Simulation summary

HgCu3O2 [P2, No. 3] | optB88-vdW (remark: doubtful: it includes the strain energy of another functional's geometry) | enthalpy of formation -0.44 eV atom⁻¹
HfSTe [P63mc, No. 186] | LDA | enthalpy of formation -1.25 eV atom⁻¹
PbGe2SSe2 [P-3m1] | optB88-vdW | enthalpy of formation -0.47 eV atom⁻¹
Al2B2PAs3 [Cm, No. 8] | MACE-MPA-0 (machine-learned potential) | enthalpy of formation -0.07 eV atom⁻¹
Al2B3P5 [Imm2, No. 44] | HSE06 (remark: doubtful: it includes the strain energy of another functional's geometry) | enthalpy of formation -0.38 eV atom⁻¹
Ba2HfTiRh2P4 [C222, No. 21] | r²SCAN-L | enthalpy of formation -1.15 eV atom⁻¹
HfScTa4 [F-43m, No. 216] | r²SCAN+rVV10+SOC | enthalpy of formation 0.20 eV atom⁻¹
Sc5SbP4 [Immm, No. 71] | r²SCAN | enthalpy of formation -1.55 eV atom⁻¹